Calculated properties

Calculations on a surface Ti atom (bonded to 5 N, and to As of the adsorbate; 0.1 Å below the adsorbate-free surface's top heavy atom) beside intact adsorbed AsH3 on bare TiN (100) substrate (adsorption density 0.86 nm⁻²) with r2SCAN+rVV10 yield a shortest bond length Ti-N of 2.06 Å, a longest bond length Ti-N of 2.13 Å and a bond length Ti-As (to the adsorbate) of 2.76 Å.